## Ti3SiC2 (space group P6_3/mmc, no. 194), silver substitutional on silicon (Ag_Si)
PBEsol on r²SCAN geometries results
remark: not checked against measurements
solution energy (against bulk Ag and bulk Si): 1.76 eV

## V2N (space group P-31m, no. 162), beryllium substitutional on nitrogen (Be_N), lowest-energy inequivalent site
RPBE on r²SCAN geometries results
remark: not checked against measurements
solution energy (against bulk Be and N2): 3.96 eV

## Ta2N (space group P-31m, no. 162), beryllium at an interstitial site (Be_i)
DFT-r2SCAN results
remark: not checked against measurements
solution energy (against bulk Be): 2.26 eV

## an extra Pt atom in organosilicate glass (SiCOH) with CH2 as a quarter of its bridges, charge +1, Fermi level at mid-gap, mean over cells' lowest sites
HSE06 on r²SCAN geometries results
remark: not checked against measurements; the glass is a bond-switching model
solution energy (against a free Pt atom): -0.84 eV

## W (space group Pm-3n), Hf on W's site, the lowest of the inequivalent sites
DFT-r2SCAN results
remark: not checked against measurements
solution energy (against bulk Hf): 0.11 eV

## Ti5Si3 (space group P6_3/mcm, no. 193), magnesium substitutional on titanium (Mg_Ti), lowest-energy inequivalent site
RPBE on r²SCAN geometries results
remark: not checked against measurements
solution energy (against bulk Mg and bulk Ti): 1.34 eV

## Mo3Al (space group Pm-3n), Sc on Mo's site
RPBE on r²SCAN geometries results
remark: not checked against measurements
solution energy (against bulk Sc and bulk Mo): 0.56 eV

## HfC (space group Fm-3m, no. 225), Cl trapped at a vacancy of C, Cl coordinated by 6 Hf, vacancy formation energy included, Cl referenced to Cl2 gas and removed C to elemental C
RPBE on rescaled r²SCAN geometries results
remark: not checked against measurements
solution energy (without zero-point energy): 0.94 eV
solution energy (with zero-point energy from r2SCAN): 0.99 eV